Calculations on Y6Fe4AgAu (I4/mmm) with HSEsol (remark: doubtful: it relaxed to a cell whose proportions differ from the given one's by over 8%) yield a near-Fermi-level density of states (DOS, window half-width ≈ 0.4 eV) of 0.574 states/eV per atom, a spin polarization ratio near the Fermi energy of -11.01 % and a largest local magnetic moment (spin contribution) of 3.439 Bohr magnetons.
With LDA (VWN), we obtain for WZn12 (Im-3, No. 204) a near-Fermi-level density of states (DOS, window half-width ≈ 0.4 eV) of 0.302 states/eV per atom.
Calculations on Cu3Te6BrCl2 (P1, No. 1) with PBEsol yield a near-Fermi-level density of states (DOS, window half-width ≈ 0.4 eV) of 0.276 states/eV per atom.
Calculations on Hf2ZrNi4Si4 (Immm, No. 71) with HSE06 yield a near-Fermi-level density of states (DOS, window half-width ≈ 0.4 eV) of 0.239 states/eV per atom.
Calculations on U2Co3Si (P63/mmc) (+3.6% biaxial strain in the (0001) plane) with BEEF-vdW yield a near-Fermi-level density of states (DOS, window half-width ≈ 0.4 eV) of 1.462 states/eV per atom, a spin polarization ratio near the Fermi energy of 27.69 % and a largest local magnetic moment (spin contribution) of 1.228 Bohr magnetons.
Calculations on BeAg2GeSe4 (Ama2, No. 40) with r2SCAN yield a near-Fermi-level density of states (DOS, window half-width ≈ 0.4 eV) of 0.383 states/eV per atom and a configurational energy (I-4 ordering taken as zero) of 126.5 meV per atom.
Calculations on FeRuAu2O8 (I-4, No. 82) with PBEsol yield a near-Fermi-level density of states (DOS, window half-width ≈ 0.4 eV) of 0.388 states/eV per atom, a spin polarization ratio near the Fermi energy of 21.77 % and a largest local magnetic moment (spin contribution) of 0.846 Bohr magnetons.
With AM05, we obtain for ordered Ni2Si0.5Ge0.5 (Pmn21, No. 31) a near-Fermi-level density of states (DOS, window half-width ≈ 0.4 eV) of 0.422 states/eV per atom.
Calculations on W3VS8 (P-6m2, No. 187) with r2SCAN+rVV10 yield a near-Fermi-level density of states (DOS, window half-width ≈ 0.4 eV) of 0.106 states/eV per atom, a spin polarization ratio near the Fermi energy of -46.90 % and a largest local magnetic moment (spin contribution) of 0.979 Bohr magnetons.
With r2SCAN, we obtain for Pt4Cu3AgSb8 (P-3m1, No. 164) (at the lattice parameters of Pt4Cu3AgBi8) a near-Fermi-level density of states (DOS, window half-width ≈ 0.4 eV) of 0.378 states/eV per atom.
With PBEsol, we obtain for α-Ti3C2Si (external pressure of 1.5 GPa) a near-Fermi-level density of states (DOS, window half-width ≈ 0.4 eV) of 0.301 states/eV per atom.
Calculations on In3Bi3Se7S (R3m, No. 160) (+2.25% biaxial strain parallel to (11-20), zero out-of-plane strain) with r2SCAN yield a near-Fermi-level density of states (DOS, window half-width ≈ 0.4 eV) of 0.236 states/eV per atom.
With optB88-vdW, we obtain for Hf2Pt2Se5Te3 (Pm, No. 6) a near-Fermi-level density of states (DOS, window half-width ≈ 0.4 eV) of 0.263 states/eV per atom.
With PBEsol, we obtain for Zn3SnPb2As3Sb3 (Cm, No. 8) a near-Fermi-level density of states (DOS, window half-width ≈ 0.4 eV) of 0.151 states/eV per atom, a VRH shear modulus G of 19.75 GPa, an isotropic Young's modulus in the Voigt–Reuss–Hill (VRH) scheme of 51.93 GPa, a Hill-averaged Poisson ratio of 0.315, a longitudinal sound velocity vl (polycrystalline) of 3.373 km/s and a transverse wave speed cT in a polycrystalline solid of 1.754 km/s.
With MS1, we obtain for TiMo2AlC2 (P63/mmc) a near-Fermi-level density of states (DOS, window half-width ≈ 0.4 eV) of 0.425 states/eV per atom.
With vdW-DF3-opt2, we obtain for NiIn5 (I4/mcm) a near-Fermi-level density of states (DOS, window half-width ≈ 0.4 eV) of 0.366 states/eV per atom.
With r2SCAN, we obtain for IrCu4Al7 (Cmm2, No. 35) (external pressure of 16 GPa) a near-Fermi-level density of states (DOS, window half-width ≈ 0.4 eV) of 0.273 states/eV per atom.
With GFN1-xTB (tight binding), we obtain for Ti2Pt3S3Se7 (P3m1) (+1.8% shear strain between [11-20] and [1-100]) a near-Fermi-level density of states (DOS, window half-width ≈ 0.4 eV) of 0.855 states/eV per atom.
With LDA, we obtain for C4N5S3 (P-1) (at 4 GPa) a near-Fermi-level density of states (DOS, window half-width ≈ 0.4 eV) of 0.139 states/eV per atom.
With r2SCAN+rVV10, we obtain for Ag9Al5Cd (R3) a near-Fermi-level density of states (DOS, window half-width ≈ 0.4 eV) of 0.289 states/eV per atom.
With r2SCAN+SOC, we obtain for Hf2RuAl3 (P63/mmc, No. 194) a near-Fermi-level density of states (DOS, window half-width ≈ 0.4 eV) of 0.665 states/eV per atom.
With rSCAN, we obtain for Al2BN2As (P3m1, No. 156) a near-Fermi-level density of states (DOS, window half-width ≈ 0.4 eV) of 0.095 states/eV per atom.
With r2SCAN, we obtain for RbReO3Cl (P21/m, No. 11) a near-Fermi-level density of states (DOS, window half-width ≈ 0.4 eV) of 0.158 states/eV per atom and a spin polarization ratio near the Fermi energy of -63.69 %.
Calculations on Ti2MoCo6Al3 (P4/mmm, No. 123) with PBEsol yield a near-Fermi-level density of states (DOS, window half-width ≈ 0.4 eV) of 0.767 states/eV per atom, a spin polarization ratio near the Fermi energy of 7.99 % and a largest local magnetic moment (spin contribution) of 0.465 Bohr magnetons.
With PBEsol, we obtain for Co6Ge5Al (Cmmm, No. 65) a near-Fermi-level density of states (DOS, window half-width ≈ 0.4 eV) of 0.622 states/eV per atom, a spin polarization ratio near the Fermi energy of -33.17 %, a VRH shear modulus G of 49.92 GPa, an isotropic Young's modulus in the Voigt–Reuss–Hill (VRH) scheme of 137.3 GPa, a largest local magnetic moment (spin contribution) of 0.740 Bohr magnetons and a Hill-averaged Poisson ratio of 0.375.
With BLYP+SOC, we obtain for IrMn (P4/mmm, No. 123) (shear strain of +3.6% between the [110] and [001] directions) a near-Fermi-level density of states (DOS, window half-width ≈ 0.4 eV) of 1.000 states/eV per atom, a largest local magnetic moment (spin contribution) of 2.009 Bohr magnetons and a highest atom-resolved orbital moment mL in absolute value of 0.096 Bohr magnetons.
Calculations on L12 CrPd3 (Pm-3m) (+0.8% biaxial strain in the (001) plane) with HSE06 yield a near-Fermi-level density of states (DOS, window half-width ≈ 0.4 eV) of 0.692 states/eV per atom, a spin polarization ratio near the Fermi energy of -20.00 % and a largest local magnetic moment (spin contribution) of 3.877 Bohr magnetons.
With r2SCAN, we obtain for Y7Ni2TeSe (Imm2, No. 44) (uniaxially strained by +0.5% along [001]) (remark: doubtful: the average over energy may be far from the value at the Fermi level itself, and can even change the other way) a near-Fermi-level density of states (DOS, window half-width ≈ 0.4 eV) of 0.832 states/eV per atom.
With rVV10, we obtain for TiVPt2Se8 (P2/m, No. 10) a near-Fermi-level density of states (DOS, window half-width ≈ 0.4 eV) of 0.519 states/eV per atom, a spin polarization ratio near the Fermi energy of 31.53 % and a largest local magnetic moment (spin contribution) of 1.333 Bohr magnetons.
With LAK, we obtain for CrRhNi2 (F222) (-2.4% biaxial strain in the (001) plane) a near-Fermi-level density of states (DOS, window half-width ≈ 0.4 eV) of 0.981 states/eV per atom, a spin polarization ratio near the Fermi energy of -25.71 % and a largest local magnetic moment (spin contribution) of 2.985 Bohr magnetons.
With PBEsol, we obtain for TaWRh4Ni2 (Amm2, No. 38) a near-Fermi-level density of states (DOS, window half-width ≈ 0.4 eV) of 0.635 states/eV per atom.
Calculations on Nb3HfO8 (Pmmm) (+2% uniaxial strain along [100]) with LDA yield a near-Fermi-level density of states (DOS, window half-width ≈ 0.4 eV) of 0.518 states/eV per atom.